Computed values

A Ga atom (with a share of the trapped electrons; neighbours O at 1.91, 1.96 and 1.99 Å; nearest metal Zn at 2.46 Å; 1.59 Å from the defect) at an O vacancy (charge 0; the missing O was bonded to 2 Ga and 1 Zn; nearest metals Ga at 1.6 Å, Zn at 1.8 Å, Ga at 2.3 Å, Ga at 2.5 Å and Zn at 3.4 Å) in amorphous Ga-Zn-O with Ga:Zn = 2:1 was studied in HSE06 on r²SCAN geometries (remark: such values missed their lab check; a learned potential made the glass), where its ⁷¹Ga NMR quadrupolar coupling parameter C_Q equals -21.6 MHz and its asymmetry parameter η of the electric field gradient tensor equals 0.51.

Within r²SCAN, cobalt aluminide (CoAl) (Pm-3m) (strained along the (110) plane normal, no lateral cell relaxation) (remark: run without spin, though a magnetic state lies lower at the highest stress; past the first instability in r2SCAN) is found to have an in-plane normal stress component parallel to [001] at the stress maximum (positive if tensile) of 11.5 GPa, an in-plane normal stress component orthogonal to [001] at the stress maximum (positive if tensile) of 9.12 GPa, a minimum Co–Al distance at maximum stress among atoms that are neighbors in the unstrained crystal of 2.44 Å, a longest Co-Al distance at maximum stress among pairs that are neighbours in the undeformed lattice of 2.85 Å, a minimum Co–Co distance at maximum stress among atoms that are neighbors in the unstrained crystal of 2.82 Å and a maximum Co-Co distance at maximum stress among pairs that are neighbors at zero strain of 3.18 Å.

The reaction OH* + EtSH → SEt* + H2O (surface group's replacement) on OH-functionalized amorphous InGaZnO<sub>4</sub> (6.9 groups/nm²) (simulation cell of area 1.16 nm²) was studied in r²SCAN+rVV10 (remark: not checked against measurements; one patch of a glass that a learned potential made), where its E(TS) − E(adsorbed reactants) equals 0.22 eV, its E<sub>TS</sub> relative to the separated reactants equals -0.62 eV and its reverse activation barrier E<sub>a</sub>,r with respect to the adsorbed products equals 0.38 eV.

O diffusion along the coincidence interface of Al(111) with Ti-terminated TiN(111) (matched at 13:12 surface cells, rotated by 16.1°, TiN strained by -1.7% and -1.7%) was studied in PBEsol (remark: the same calculation in r2SCAN missed its lab check; an idealized interface), where its segregation energy referenced to the solute's lowest-energy site in bulk Al (negative values favor segregation) equals -0.43 eV.

Within r²SCAN with semicore states, a Ga atom (bonded to 4 O at 1.82 to 1.91 Å) in a-In–Ga–Zn–O with cation ratio In:Ga:Zn = 1:3:6 (undefected host, quenched structure no. 8) (remark: such values missed their lab check; a learned potential made the glass) is found to have a ⁷¹Ga NMR quadrupolar coupling parameter C_Q of 17.8 MHz.

Within PBEsol, (B, La) co-doped layered hexagonal AlN with 8.33% B and 8.33% La on the cation sites, layers held flat (cell and ions relaxed to zero stress, single Al<sub>40</sub>B<sub>4</sub>La<sub>4</sub>N<sub>48</sub> SQS cell) (remark: not checked against measurements) is found to have an energy relative to the wurtzite-type (B4) structure of 259.2 meV per formula unit.

Within PBEsol ΔSCF on HSE06 geometries, a Si atom (bonded to 3 Si at 2.35 to 2.41 Å; 2.2 Å from the defect's centre; 7.3 Å into the Si0.75Ge0.25 from the Si0.75Ge0.25/SiO2 interface at the channel's lower face) at a Si vacancy (charge -1; spin moment 1 μB; 7.3 Å into the Si0.75Ge0.25 from the Si0.75Ge0.25/SiO2 interface at the channel's upper face) in a stack of HfO<sub>2</sub>/SiO<sub>2</sub>/strained-Si<sub>0.75</sub>Ge<sub>0.25</sub>(001) stack (Si in-plane lattice parameter) (remark: atoms' shifts narrowly missed their lab check; one small model of the interface; the alloy is an ordered stand-in; the mean of any spin-split line; includes a move of the unpaired electrons, which photoemission may not show; the frozen core made Si's shifts 12% too large in test molecules) is found to have a Si 2p binding energy minus its average over interior sites of the Si<sub>0.75</sub>Ge<sub>0.25</sub> without the defect of -0.72 eV.

Within HSE06 ΔSCF on r²SCAN+rVV10 geometries, a C atom (in C4H12NOSi; bonded to 3 H and C; one of 3 alike) of the adsorbed product of the step O-SiH2(NHtBu)* + OH → O-SiH(NHtBu)(OH)* + H (earlier: SiH2(NHtBu)2 binds at O-H and loses NHtBu as tBuNH2) on hydroxylated α-cristobalite SiO<sub>2</sub>(101) (single silanols, 4.9 OH/nm²) (coverage 0.61 × 10¹⁴ cm⁻²) (remark: not checked against measurements; the product may have lower forms) is found to have a core-level C 1s binding-energy shift (relative to C bonded to 3 H and C in gaseous SiH2(NHtBu)2) of 0.13 eV.

Random substitution of aluminum by ruthenium in scandium trialuminide (Al<sub>3</sub>Sc) (Pm-3m) (concentration 8% on the aluminum sublattice, 5.8 per 100 sites overall, frozen ions, orientationally averaged) was studied in LDA + Kubo-Greenwood on PBEsol geometries, where its ρ<sub>res</sub> equals 114 uOhm cm and its ρ<sub>res</sub>/c (c = defect concentration) equals 20 μΩ cm per % of sites.

An H atom (of a hydroxyl; nearest O at 0.981 and 2.07 Å; its O has Ga at 1.91 Å (which has 4 O), Zn at 2.00 Å (4 O), In at 2.47 Å (7 O)) at interstitial H (charge -1; as a hydroxyl; nearest metals Ga at 2.2 Å, Zn at 2.3 Å, In at 2.4 Å, In at 3.0 Å and In at 3.0 Å) in a-In–Ga–Zn–O with cation ratio In:Ga:Zn = 2:1:1 was studied in r²SCAN (remark: such values missed their lab check, which had only other elements; a learned potential made the glass; it may ionize in a larger cell; metals trap two of the electrons, and in HSE06 such forms are almost never as stable as charge +1), where its quadrupolar coupling C_Q(²H) equals 0.251 MHz and its asymmetry parameter η of the electric field gradient tensor equals 0.05.

the gas-phase protolysis TiCp(OH)2Cl + H2O → TiCp(OH)3 + HCl was studied in PW6B95-D3(BJ)//ωB97X-D3(BJ) (remark: the same calculation in ωB97M-V missed its lab check on activation energies; the saddle lies below the separated products), where its Δ‡H at 298 K (singlet PES, referenced to separated reactants) equals 24.9 kJ/mol.

The complex formed by Li incorporated on the Ga sublattice and Mn incorporated on the Ga sublattice (LiGa–MnGa) in hexagonal gallium nitride (global-minimum configuration found for each charge state) was studied in HSE06 (remark: not checked against measurements), where its relaxation volume in charge state -1 with the Fermi level at the valence band maximum equals 0.5 Å^3, its charge-state -1 relaxation volume, Fermi level pinned to the conduction band edge equals -5.6 Å^3, its rate of change of the formation energy with equibiaxial tensile strain in (001), charge -1, Fermi level at the top of the valence band equals -39 meV/%, its minimum ∂E<sub>form</sub>/∂ε over orientations, uniaxial tension along [100] with lateral relaxation, charge state -1, Fermi level at E<sub>v</sub> equals -41 meV/% and its maximum strain derivative of the defect formation energy over orientations, uniaxial tension along [100], charge state -1, Fermi level at the VBM equals 1 meV/%.

Within HISS, a dangling bond on a Ga atom bonded to three N, with F added, near the interface of HfO<sub>2</sub> on GaN(0001) (Ga-face GaN(0001)/HfO<sub>2</sub>, interface no. 1, 0.7 Å on the GaN side) (remark: one site in one model; shallow levels aren't counted; a lower structure may be missing; the passivant also bonds to other atoms) is found to have a charge state with the lowest formation energy at every Fermi level in the GaN gap of 0.00 e.

Within r²SCAN ΔSCF on r²SCAN+rVV10 geometries, a C atom (bonded to 2 O and C) of intact adsorbed EtCOOH on Ge(100)-p(2×2) (clean, buckled dimers) (coverage 0.78 × 10¹⁴ cm⁻²) (remark: not checked against measurements) is found to have an initial-state part of the C 1s shift (relative to C bonded to 2 O and C in gaseous EtCOOH) of 1.89 eV.

An O atom (of a hydroxyl; neighbours Ga at 1.96 Å (which has 4 O), Zn at 2.07 Å (4 O), Ga at 2.09 Å (4 O); H at 0.980 Å; 0.98 Å from the defect) at interstitial H (charge -1; as a hydroxyl; nearest metals Ga at 2.3 Å, Ga at 2.6 Å, Zn at 2.6 Å, Ga at 2.7 Å and In at 2.9 Å) in a-In–Ga–Zn–O with cation ratio In:Ga:Zn = 3:2:1 was studied in LAK on r²SCAN geometries (remark: such values missed their lab check; a learned potential made the glass; it may ionize in a larger cell; metals trap two of the electrons, and in HSE06 such forms are almost never as stable as charge +1), where its C_Q(¹⁷O) equals -5.07 MHz and its asymmetry parameter η of the electric field gradient tensor equals 0.23.

The complex formed by Mg incorporated on the Hf sublattice and W incorporated on the Hf sublattice (MgHf–WHf) in m-hafnium oxide (charge -1, spin 1/2, about C1 symmetry, nucleus: O with 1 W at 1.86 Å, 1 Hf at 2.09 Å and 1 Mg at 2.30 Å, 1.86 Å from the atom with the most spin) was studied in r²SCAN on HSE06 geometries, where its ¹⁷O C<sub>Q</sub> equals -2.47 MHz and its Voronoi atomic spin population ρ equals 0.027 electrons.

Within RPBE + harmonic transition-state theory on rescaled rev-vdW-DF2 geometries and vibrations, inward diffusion of N at the Al/Ru-terminated RuAl(110) surface (1.3 N atoms/nm², from its most stable site on the surface to that up to 2.15 Å deep) (remark: not checked against measurements) is found to have a log10 k (k in s⁻¹) at 200 °C of -4.4, a log10 k (k in s⁻¹) at 300 °C of -1.4 and a log10 k (k in s⁻¹) at 400 °C of 0.7.

Within rev-vdW-DF2, the reaction N2H4* → 2 NH2* on Rh(211) precovered with 1.7 hfac per nm² (1.78 nm² cell, hfac: hexafluoroacetylacetonate) (remark: the layer has a lower arrangement that the search missed; the search may have missed a lower arrangement of the layer) is found to have a d<sub>TS</sub>(N–N) of the breaking bond of 2.08 Å, a magnitude of the imaginary frequency at the transition state in the rigid-slab approximation of 243 cm^-1, a net adsorbate charge at the transition state from Bader analysis of -0.01 e and an E<sub>ZPE</sub>(TS) − E<sub>ZPE</sub>(IS) of -0.15 eV.

Within LDA on r²SCAN+rVV10 geometries, an MFM capacitor at V = 0 (film: Pca21 HfO<sub>2</sub> (001), both electrodes: Ru (0001)) (8-cation-plane film, Ru (hcp) strained to match, abrupt contacts, single-domain state, P vs. cubic fluorite) (remark: not checked against measurements; the electrode is strained by up to 6.4%) is found to have an out-of-plane electric field in the film (negative when opposite to the polarization) of 2.6 MV/cm.

Within harmonic transition-state theory on RPBE//rev-vdW-DF2, the reaction Mo(PhEt)2* → Mo(PhEt)* + PhEt* on Mo(110) precovered with 9.1 O per nm² (1.75 nm² cell, PhEt: ethylbenzene) (remark: the path may rise further; any barrier to entering the layer is left out; only an estimate, as no saddle converged; may be too fast, as any rise to the separated fragments isn't counted) is found to have a common logarithm of the reaction probability per surface collision from the gas phase at 300 °C, layer blocking not included of -20.8.

Within HSE06, a Si atom (bonded to 4 O at 1.60 to 1.64 Å; 7.7 Å from the defect's centre; 4.8 Å into the amorphous SiO2 from the other interface) at interstitial H (charge +1; 1.3 Å into the amorphous SiO2 from the interface) in a stack of monoclinic HfO<sub>2</sub>(001) film on an amorphous SiO<sub>2</sub> substrate (remark: one small model of the interface) is found to have a net charge on Si from ground-state IAO population analysis of 1.84 e.

Br incorporated on the O sublattice (BrO) in MgZnO<sub>2</sub> (Pmc2<sub>1</sub>) (chemically ordered alloy, host site 2a with 2 Mg/2 Zn coordination, d<sub>avg</sub> = 1.98 Å, Δμ = 0 relative to the pure elements) was studied in rev-vdW-DF2 with HSE06 band edges (remark: not converged with the cell's size; not checked against measurements), where its defect formation energy at mid-gap equals 2.45 eV and its thermodynamically stable charge state at E<sub>F</sub> = E<sub>VBM</sub> + E<sub>g</sub>/2 equals 1 e.

Within r²SCAN-D4/SMD//B3LYP-D4, water-induced Zr–O bond scission in aqueous Zr(OH)<sub>3</sub>-OZr(OH)<sub>3</sub> (a molecular model of ZrO<sub>2</sub>) (neat H₂O, hydrolytic route, 6 added explicit H₂O) (remark: this method missed its lab check; the metal has fewer neighbors than in many solids, so may react far more easily than its film; the metal may hold too few waters; ωB97M-V's barriers on metals are below measured ones; forms with a further bridge, which can be much lower, were left out) is found to have a maximum Gibbs energy rise from the reactants or any minimum to a later transition state at 25 °C of 37.9 kJ/mol and a log10(k<sub>Eyring</sub>/s⁻¹) per bond at 25 °C in pure water of 6.2.

Within HSE06 (partly with r²SCAN force constants) + T-matrix and Boltzmann transport, the Ti interstitial (Ti<sub>i</sub>) in wurtzite aluminum nitride (P6<sub>3</sub>mc) (1 × 10^20 defects per cm^3, each with charge +2 and 2 unpaired electrons, no scattering by free carriers, mean over crystal directions) (remark: the same calculation in r2SCAN missed its lab check on dopants that give free carriers; the defect's scattering is probably a little low; leaves out scattering by the defect's spin or reorientation) is found to have a phonon thermal conductivity k<sub>ph</sub> at 300 K for a Casimir length of 20 nm of 25.0 W/(m K), a phonon thermal conductivity k<sub>ph</sub> at 300 K for a Casimir length of 100 nm of 49.3 W/(m K) and a phonon thermal conductivity k<sub>ph</sub> at 300 K for a Casimir length of 1000 nm of 86.7 W/(m K).

Zr incorporated on the Mo sublattice (ZrMo) in trimolybdenum silicide (Mo<sub>3</sub>Si) (Pm-3n) (chemical potentials bounded by the elemental phases or spontaneous vacancy formation, competing compounds not considered) was studied in r²SCAN (remark: not checked against measurements), where its Zr impurity formation energy in the Mo-rich limit, referenced to bulk Zr equals -0.07 eV and its Zr impurity formation energy in the Si-rich limit, referenced to bulk Zr equals -0.51 eV.

polar Pca2₁ Hf<sub>0.5</sub>Zr<sub>0.5</sub>O<sub>2</sub> containing Zn on 3.12% of cation sites together with compensating O-site vacancies on 1.56% of O sites (epitaxially strained to the (001) plane of the polar phase at +2% biaxial strain, in its own lowest-energy orientation, single Zr<sub>16</sub>Hf<sub>15</sub>ZnO<sub>63</sub> SQS) was studied in PBEsol (remark: not checked against measurements), where its ΔE relative to the polar Pca2_1 film equals -13.5 meV per formula unit.

Within HSE06, a Si vacancy near the interface of Si2N2O on Si(001) (2.1 Å into the Si from interface 2, at a site bonded to 4 Si) (remark: one site in one model; this method missed its lab check) is found to have an isotropic hyperfine coupling constant A<sub>iso</sub> of the 29Si nucleus with the most spin density, charge state +1 of -221.0 MHz.

Within HSE06, Ru incorporated on the Ti sublattice (RuTi) in rutile titanium dioxide (charge +2, spin 1, about C2 symmetry, nucleus: Ti with 6 O at 1.89 to 2.13 Å, 3.66 Å from the atom with the most spin, mean of 2 alike) (remark: hardly checked against measurements for such a metal) is found to have an isotropic hyperfine parameter a for ⁴⁷Ti of -1.24 MHz and a ⁴⁷Ti anisotropic hyperfine coupling b (A∥ = a + 2b) of -0.24 MHz.

Within r²SCAN+rVV10, an individual F atom on the (0001) surface of Zr (remark: not checked against measurements; the slab's magnetism may be an artefact) is found to have an adatom binding energy relative to the free atom (negative = bound) of -6.680 eV.

Within r²SCAN+rVV10 on r²SCAN geometries, an additional Ni atom in carbon-doped oxide (SiCOH) with one methyl per Si atom (charge state 0, ground-state site in each structural model, averaged over models) (remark: not checked against measurements; the glass is a bond-switching model) is found to have a solution energy relative to bulk Ni of 2.82 eV and an E<sub>sol</sub> vs. isolated Ni atom of -2.03 eV.

Within PBEsol on r²SCAN geometries, Sb diffusion via vacancies in silver (Ag) (Fm-3m) (substitutional on the Ag site, paired with V_Ag) (remark: the same calculation in r2SCAN missed its lab check on differences between solutes) is found to have a diffusion activation energy at the equilibrium vacancy concentration of 1.60 eV and an E<sub>a</sub> for diffusion at constant c<sub>v</sub> of 0.61 eV.

Within rev-vdW-DF2, CH<sub>2</sub> on CH<sub>3</sub>/Ru(0001) at a precoverage of 5.9 CH<sub>3</sub>/nm² (A = 1.02 nm²) is found to have a d<sub>min</sub>(C–Ru), adsorbate C to surface Ru of 2.05 Å, a d<sub>min</sub>(H–Ru), adsorbate H to surface Ru of 1.75 Å and a max. C-H bond length (adsorbate) of 1.26 Å.